Computed values

[r2SCAN] nickel silicide (NiSi) (space group No. 62), gallium–oxygen pair, where gallium replaces silicon and oxygen is displaced from the center of a vacant nickel site,, MnP type structure, 96-site supercell, 2.03 Å apart, on lattice sites 2.31 Å apart, sharing no host neighbours, O beside 2 Si: shortest oxygen-silicon distance = 1.70 angstrom, O off-site displacement = 1.12 angstrom